NbO6RhSr2 [No. 148] / r2SCAN meta-GGA / single-crystal elastic constant C15: -6.5 GPa
GaPbS3Tl [No. 63] / r²SCAN+rVV10 / E_hull: 94 meV atom⁻¹ / cohesive energy E_c: 3.60 eV atom⁻¹ / density ρ: 6.01 g/cm^3 / E_form (SOC): -0.576 eV atom⁻¹